Computed values

Compound & Symmetry & Case & Theory & Remark & Result & expt. \\
\hline
H$_{6}$TiZn & No. 166 & at 20 GPa & DFT-PBEsol & - & electronic DOS in a window of about ±0.2 eV centered on the Fermi energy 0.181 states/eV per atom & - \\
Hf3S3Te2Se & P31m & -1% uniaxial strain along [11-20] & PBE+D3(BJ) & doubtful & electronic DOS in a window of about ±0.2 eV centered on the Fermi energy 0.118 states/eV per atom & - \\
SeO2 & P42/mnm & - & DFT (LDA) & doubtful & electronic DOS in a window of about ±0.2 eV centered on the Fermi energy 0.027 states/eV per atom & - \\
Mn$_{3}$NRh & No. 221 & at 3 GPa & DFT-PBEsol & - & electronic DOS in a window of about ±0.2 eV centered on the Fermi energy 1.208 states/eV per atom & - \\
HfO$_{6}$RuSr$_{2}$ & No. 123 & -2.4% biaxial strain in the (100) plane, other dimensions held & DFT-PBE & doubtful & electronic DOS in a window of about ±0.2 eV centered on the Fermi energy 0.382 states/eV per atom; spin polarization ratio near the Fermi energy -3.89 %; maximum local spin moment 0.550 μB; E(ε) − E(0) 23.36 meV/atom & - \\
hexagonal close-packed Re & - & at 5 GPa & DFT-r2SCAN & - & electronic DOS in a window of about ±0.2 eV centered on the Fermi energy 0.790 states/eV per atom; ⟨v$_{F}$⟩ 5.809 10⁵ m/s; melting point 3208 K & Re (P63/mmc) at ambient pressure: melting point 3180 °C, or 3453 K (approximate) \\
Al$_{4}$Co$_{2}$Ti & No. 8 & - & SCAN & - & electronic DOS in a window of about ±0.2 eV centered on the Fermi energy 0.542 states/eV per atom & - \\
Co$_{3}$Cu$_{5}$ & No. 10 & - & revTPSS & - & electronic DOS in a window of about ±0.2 eV centered on the Fermi energy 0.667 states/eV per atom; spin polarization ratio near the Fermi energy -52.79 %; maximum local spin moment 1.782 μB & - \\
AlFeO$_{6}$Y$_{2}$ & No. 225 & at 5 GPa & DFT-PBE & - & electronic DOS in a window of about ±0.2 eV centered on the Fermi energy 0.383 states/eV per atom; spin polarization ratio near the Fermi energy -99.99 %; maximum local spin moment 0.806 μB & - \\
AuCrS2 & P-3m1, #164 & using the AuCrSe2 cell parameters & r2SCAN+rVV10 & - & electronic DOS in a window of about ±0.2 eV centered on the Fermi energy 0.171 states/eV per atom; ⟨v$_{F}$⟩ 3.352 10⁵ m/s; spin polarization ratio near the Fermi energy 56.97 %; maximum local spin moment 3.350 μB & - \\
HfPtSi$_{2}$ & No. 26 & -3.6% biaxial strain in the (010) plane & DFT-PBEsol & - & electronic DOS in a window of about ±0.2 eV centered on the Fermi energy 0.467 states/eV per atom & - \\
Hg2O & Pn-3m & - & DFT (LDA) & doubtful & electronic DOS in a window of about ±0.2 eV centered on the Fermi energy 0.382 states/eV per atom & - \\
A15 Ta3Au & Pm-3n & - & DFT-PBEsol & - & electronic DOS in a window of about ±0.2 eV centered on the Fermi energy 1.392 states/eV per atom & - \\
Hf$_{2}$S & No. 194 & - & DFT (LDA) & - & electronic DOS in a window of about ±0.2 eV centered on the Fermi energy 0.390 states/eV per atom & - \\
AgPb$_{3}$ & No. 139 & - & DFT-PBE & - & electronic DOS in a window of about ±0.2 eV centered on the Fermi energy 0.419 states/eV per atom; ⟨v$_{F}$⟩ 9.990 10⁵ m/s & - \\
Mo$_{2}$NbW$_{2}$ & No. 8 & - & DFT-PBE & - & electronic DOS in a window of about ±0.2 eV centered on the Fermi energy 0.467 states/eV per atom & - \\
GeSi$_{5}$W$_{3}$ & No. 8 & +1.5% uniaxial strain along [010] & DFT-PBEsol & doubtful & electronic DOS in a window of about ±0.2 eV centered on the Fermi energy 0.099 states/eV per atom & - \\
Co$_{2}$Si$_{2}$Y & No. 139 & - & DFT-r2SCAN & - & electronic DOS in a window of about ±0.2 eV centered on the Fermi energy 0.430 states/eV per atom & - \\
S$_{2}$Te$_{2}$TiW & No. 187 & at 1 GPa & rev-vdW-DF2 & - & electronic DOS in a window of about ±0.2 eV centered on the Fermi energy 0.741 states/eV per atom & - \\
PSbScV & No. 186 & +2.25% shear strain between [0001] and [11-20] & revPBE & doubtful & electronic DOS in a window of about ±0.2 eV centered on the Fermi energy 0.332 states/eV per atom & - \\
C$_{5}$Mo$_{2}$Si$_{2}$Ti & No. 160 & +4.5% uniaxial strain along [1-100], other dimensions held & DFT-PBE & - & electronic DOS in a window of about ±0.2 eV centered on the Fermi energy 0.427 states/eV per atom; E(ε) − E(0) 22.51 meV/atom; uniaxial normal stress (compression negative) 13.17 GPa & - \\
VZn$_{3}$ & No. 221 & - & DFT-PBE & - & electronic DOS in a window of about ±0.2 eV centered on the Fermi energy 0.473 states/eV per atom; ⟨v$_{F}$⟩ 3.734 10⁵ m/s; Hill shear modulus 74.68 GPa; aggregate Young's modulus Y (VRH) 186.6 GPa; c$_{11}$ 186.3 GPa; c$_{12}$ 92.85 GPa & - \\
MoReSe4 & P-6m2 & at 6 GPa & r2SCAN+D3(BJ) & - & electronic DOS in a window of about ±0.2 eV centered on the Fermi energy 0.516 states/eV per atom & - \\
ordered PdGe$_{0.5}$Si$_{0.5}$ & No. 123 & - & DFT (LDA) & - & electronic DOS in a window of about ±0.2 eV centered on the Fermi energy 0.438 states/eV per atom; ⟨v$_{F}$⟩ 7.564 10⁵ m/s & - \\